Simulation summary

At the DFT (PBE) level, BiO2SbSe2 (Cmmm, orthorhombic) shows a formation energy from the elements of -0.45 eV atom⁻¹. At the LAK level, Hg2AsCl (P3m1) shows a formation energy from the elements of -0.14 eV atom⁻¹. At the MACE-MPA-0+D3(BJ) (machine-learned potential) level, O8Si3Sn (Immm, orthorhombic) shows a formation energy from the elements of -2.54 eV atom⁻¹. According to DFT (PBEsol), NbO4Zr (P-4m2, tetragonal) has a formation energy from the elements of -2.99 eV atom⁻¹. According to SevenNet-l3i5 (machine-learned potential), Ni3PtSiSn (P3m1, trigonal) has a formation energy from the elements of -0.34 eV atom⁻¹. At the PET-OMat-S (machine-learned potential) level, RuNiSi (F-43m) shows a formation energy from the elements of 0.07 eV atom⁻¹. At the MACE-MPA-0 (machine-learned potential) level, Al2BiO6Y (R32, rhombohedral) shows a formation energy from the elements of -2.82 eV atom⁻¹. At the DFT (PBEsol) level, GeSnO4 (Cmmm) shows a formation energy from the elements of -1.72 eV atom⁻¹. At the DFT-LDA level, GeSe4Sn3 (Imma, orthorhombic) shows a formation energy from the elements of -0.32 eV atom⁻¹. At the rSCAN level, Ag2Ga (P-62m) shows a formation energy from the elements of -0.02 eV atom⁻¹. According to PBE+D4, TlGaP2 (R3m) has a formation energy from the elements of -0.06 eV atom⁻¹. At the PBE+D3(BJ) level, AlCs2I6Li (P4/mmm, tetragonal) (remark: doubtful: it includes the strain energy of another functional's geometry) shows a formation energy from the elements of -1.38 eV atom⁻¹.